[revPBE] lonsdaleite (C) in P63/mmc, (10-10) surface, 4.4 Å film, hydrogen-capped: ionization energy = 3.50 eV
[DFT (r2SCAN)] ordered Ba0.5Sr0.5HfO3 in Cmcm: volume = 14.0 Å³/atom